DFT results

| Crystal | Case | Theory | Remark | Zn 2p binding energy relative to the average for zinc in the defect-free film [eV] |
|---|---|---|---|---|
| amorphous Ga-Zn-O with Ga:Zn = 1:5 | Zn atom (neighbours O at 1.75 and 1.76 Å; nearest metal Zn at 2.78 Å; 2.42 Å from the defect) at an O vacancy (charge +2; the missing O was bonded to 4 Zn; nearest metals Zn at 2.3 Å, Zn at 2.4 Å, Zn at 2.6 Å, Zn at 3.3 Å and Zn at 3.4 Å) | r2SCAN ΔSCF | not checked against measurements; a learned potential made the glass; without the cell's charged background, about 0.2 eV higher per unit of positive charge | 1.94 |
| amorphous InGaZnO₄ generated with a cooling rate of 3 K/ps | Zn atom (neighbours O at 2.02, 2.04, 2.14 and 2.38 Å; H at 1.65 Å; nearest metal Ga at 2.82 Å; 1.65 Å from the defect) at an O vacancy with one H 2.3 Å away (charge -1; as H on metal; the missing O was bonded to 2 In and 1 Ga; the metals nearest to the vacant site are Ga at 1.4 Å, In at 1.8 Å, In at 2.2 Å, Ga at 3.3 Å and Zn at 3.5 Å) | LAK ΔSCF on r2SCAN geometries | not checked against measurements; a learned potential made the glass; metals trap two of the electrons, and in HSE06 such forms are almost never as stable as charge +1; without the cell's charged background, about 0.2 eV higher per unit of positive charge | -0.02 |
| amorphous In-Zn oxide (In:Zn = 1:5) | Zn atom (neighbours O at 1.90, 1.99, 2.03 and 2.06 Å; nearest metal Zn at 2.68 Å; 2.35 Å from the defect) at interstitial H (charge +1; as a hydroxyl; nearest metals Zn at 2.3 Å, Zn at 2.4 Å, In at 2.5 Å, In at 2.7 Å and Zn at 2.9 Å) | LAK ΔSCF on r2SCAN geometries | not checked against measurements; a learned potential made the glass; without the cell's charged background, about 0.2 eV higher per unit of positive charge | 0.31 |